First-principles data

silanol-terminated alpha-cristobalite SiO₂ (101) surface, 4.9 OH nm⁻², all single silanols, etch step (*CH2)SiF2(CH3) + HF(g) + H2O(g) → *CH3 + H2O(g) + SiF3(CH3)(g) (HF breaking the last Si-C back bond, with H2O as the proton's relay), 1.63 nm² cell by ωB97M-V//r2SCAN+rVV10 (remark: not checked against measurements) => co-adsorption energy of both molecules before reaction (negative if bound) -1.17 eV, overall reaction energy, separated reactants to separated products -1.15 eV, ΔE_rxn (separated reactants → adsorbed products, before desorption) -2.13 eV, E_des of both gaseous products 0.98 eV
F/NH-terminated β-Si₃N₄(0001) (6.0 F/nm², 6.0 NH/nm²), etch step (*N)SiF3 + HF(g) + H2O(g) → *NH + H2O(g) + SiF4(g) (HF breaking the last Si-N back bond, with H2O as the proton's relay; once the site has reacted with 2 HF), 1.50 nm² cell by HSE06-D3(BJ)//r2SCAN+rVV10 with a CCSD(T) cluster correction (remark: not checked against measurements) => co-adsorption energy of the two reactant molecules (negative if bound) -0.89 eV, overall reaction energy (isolated reactants to isolated products) -0.79 eV, ΔE (separated reactants → adsorbed products) -1.50 eV, energy required to desorb both gaseous products 0.70 eV